- CrIr3 (Pm-3m), -1.5% biaxial strain in the (110) plane: DFT (LDA) near-Fermi-level density of states (DOS, window half-width ≈ 0.2 eV) 0.733 states/eV per atom, mean Fermi velocity ⟨v_F⟩ 5.456 10⁵ m/s, spin polarisation in the vicinity of the Fermi level 33.76 %, maximum local spin moment 1.296 Bohr magnetons, strain energy per atom 16.33 meV atom⁻¹, average in-plane stress (σ_xx + σ_yy)/2 (tensile > 0) -13.28 GPa
- ordered MgS0.25Te0.75 (No. 38): DFT (LDA) hole effective mass (harmonic mean over directions) 0.419 m0, Hill shear modulus 13.60 GPa, E_Hill 36.85 GPa, Poisson's ratio ν_H in the Hill approximation 0.355, longitudinal sound speed in the polycrystalline material 4.087 km s⁻¹